Simulation summary

crystal  symmetry  system  functional  remark  result
SrAcO$_2$I  No. 107  Cl at the I position, x_Cl = 11.1%  hybrid DFT (HSE06)  -  theoretical largest spacing between adjacent energy levels near the Fermi level 4.396 eV; theoretical energy separation between the highest filled and lowest empty states 4.396 eV
Zr$_2$Ti$_4$NbN$_7$  No. 71  Mn at the Ti position (site 1 of 2), x_Mn = 25%  r2SCAN+rVV10  -  N(E) within ~0.4 eV of E$_F$ 0.374 states/eV per atom; spin polarisation of the electronic states near the Fermi level 1.82 %; M$_{tot}$ per cell 4.209 μ_B; largest on-site spin moment 3.958 μ_B
InAlAsSb (11$\bar{2}$0)  No. 160  t$_{film}$ = 6.5 Å  hybrid DFT (HSE06)  -  surface energy σ 0.54 J/m²
Cd$_8$S$_6$TeSe  No. 6  -  PET-MAD-S 1.6 (machine-learned potential)  -  cell volume per atom 26.9 Å^3/atom
Y$_2$ScZn (110)  No. 99  t$_{film}$ = 4.8 Å  DFT (PBEsol)  -  N(E) within ~0.2 eV of E$_F$ 1.454 states/eV per atom
GaSiTe$_4$  No. 82  S at the Te position, 1/20 substitution  DFT (r2SCAN)  -  cell length c 10.70 Å; mean dopant–neighbour distance over the 2 closest atoms 2.196 Å; change in average atomic volume -0.787 %
TaMoS$_3$Te  No. 10  freestanding sheet, 2 ML  DFT-LDA  -  work function Φ 5.91 eV
InGa$_5$Se$_5$S  No. 8  -  r2SCAN+D3(BJ)  -  a-axis length 16.25 Å; unit-cell edge length b 3.772 Å; cell length c 11.87 Å
ScTiN  No. 62  neutral N monovacancy, 24-atom supercell, elemental reference states  MACE-MPA-0 (machine-learned potential)  -  ΔE$_f$ 3.75 eV
SrPdP  No. 38  -  DFT (r2SCAN)  -  N(E) within ~0.4 eV of E$_F$ 0.471 states/eV per atom; shear modulus (VRH average) 37.21 GPa; VRH-averaged elastic modulus E 96.74 GPa; Poisson's ratio (Hill) 0.300; speed of sound (longitudinal, polycrystalline) 4.800 km/s; polycrystalline transverse sound velocity 2.566 km/s
La2ScPd4Si3  P-4m2  neutral La vacancy, 30-atom cell  DFT (PBEsol)  -  N(E) within ~0.4 eV of E$_F$ 0.614 states/eV per atom
Y$_2$PdGe (010)  No. 38  t$_{film}$ = 11.6 Å  DFT (r2SCAN)  -  mean distance to the closest neighbouring atom 2.807 Å; height difference between the highest and lowest nuclei in the film 9.894 Å; min. internuclear distance 2.536 Å
TiPtSi  No. 62  neutral C interstitial, 24-atom supercell, elemental reference states  hybrid DFT (HSE06)  doubtful: it includes the strain energy of another functional's geometry  ΔE$_f$ 2.17 eV
CaLaIr4P4  P4/mmm  -  DFT (r2SCAN)  -  cell volume per atom 17.0 Å^3/atom
pyrite-type SnN$_2$ (001)  -  t$_{film}$ = 12.7 Å  DFT (r2SCAN)  -  ionisation energy 4.24 eV
YZn$_2$Ga  No. 194  -  DFT (r2SCAN)  -  theoretical band gap 0.00 eV
ScSbSeTe$_2$  No. 12  freestanding sheet, 2 ML  MS1  -  theoretical smallest valence-to-conduction band gap at the same k-point 1.215 eV
In5GaP5As  P3m1  Ge substituting for P (site 4 of 5), 1 in 20  MACE-MPA-0 (machine-learned potential)  -  energy of substitution 0.86 eV
Ba$_4$As$_2$Se  No. 227  -  PET-OMat-S+D3(BJ) (machine-learned potential)  -  bulk modulus K 26 GPa
Ag$_2$Bi$_2$O$_2$SSe  No. 99  Sb at the Bi position (site 2 of 2), 1/8 substitution  vdW-DF2  doubtful: it includes the strain energy of another functional's geometry  energy of substitution 0.40 eV
cubic BaNbO$_3$  -  Cs at the Ba position, 1/8 substitution  DFT (PBEsol)  doubtful  energy of substitution 1.87 eV
RhCo$_2$Ni$_3$Al$_6$  No. 38  Pd at the Co position (site 2 of 2), 1/4 substitution  DFT (r2SCAN)  -  a-axis length 2.918 Å; unit-cell edge length b 5.823 Å; cell length c 17.26 Å; mean dopant–neighbour distance over the 8 closest atoms 2.551 Å; change in average atomic volume 3.042 %
CuBS2  I-42d  Ti substituting for Cu, 10% Ti  SCAN+rVV10  -  M$_{tot}$ per cell 2.926 μ_B; largest on-site spin moment 1.632 μ_B
PtTe  -  film, in (101) orientation,, thickness ~14 Å, O replacing the outermost Te atoms  DFT (PBEsol)  -  mean distance to the closest neighbouring atom 2.386 Å; out-of-plane distance between the outermost atoms 9.819 Å; minimum distance d$_{min}$ from a substitution site to any atom in the rest of the slab 1.979 Å
Cd2ZnS2Te  Imm2  (100) surface, 4.1 Å film  hybrid DFT (HSE06)  -  theoretical band gap 2.78 eV
LaPdGa  No. 157  Zn at the Ga position, 1/9 substitution  DFT (r2SCAN)  -  a-axis length 7.304 Å; cell length c 4.227 Å; mean dopant–neighbour distance over the 6 closest atoms 2.835 Å; change in average atomic volume 0.015 %
In$_3$AsSSe$_2$ (100)  No. 31  t$_{film}$ = 10.3 Å  hybrid DFT (HSE06)  -  surface energy σ 0.37 J/m²
Hf$_2$TiVMo$_8$  No. 115  -  DFT (r2SCAN)  -  cell volume per atom 17.2 Å^3/atom
SrPtWO$_6$  No. 149  neutral F interstitial, 27-atom supercell, elemental reference states  r2SCAN+D3(BJ)-ATM  -  ΔE$_f$ -0.89 eV
NbAuAl  No. 107  -  DFT (r2SCAN)  -  N(E) within ~0.4 eV of E$_F$ 0.467 states/eV per atom
Ti3Ru4Al  -  (100) film, about 9 Å thick ({110} on the underlying cubic axes), with Ag for the outermost Al  DFT (r2SCAN)  doubtful  N(E) within ~0.2 eV of E$_F$ 0.738 states/eV per atom
Mo3B2  P4/mbm  Y substituting for Mo (12-fold site), 16.7% Y  DFT-LDA  -  N(E) within ~0.4 eV of E$_F$ 0.504 states/eV per atom